First-principles data

Calculations on NiAl6Si2 [P-62m] with r²SCAN yield a closest Ni–Al contact distance of 2.45 Å and a closest Al–Si contact distance of 2.51 Å.
Calculations on Cu₃Ni₄Rh₂ [#12] with r²SCAN yield a closest Ni–Cu contact distance of 2.47 Å, a NN Ni–Ni separation of 2.47 Å, a closest Ni–Rh contact distance of 2.52 Å and a closest Rh–Cu contact distance of 2.53 Å.